DFT results

With r2SCAN+rVV10, we obtain for B₄Cr₃ (Immm) (-1% biaxial strain in the (001) plane) a D(E) averaged from about 0.2 eV below to about 0.2 eV above E_F of 0.577 states/eV per atom.
Calculations on MoS₂Se₂Ta (P3m1) with PBE+D3(BJ) yield a D(E) averaged from about 0.2 eV below to about 0.2 eV above E_F of 0.433 states/eV per atom.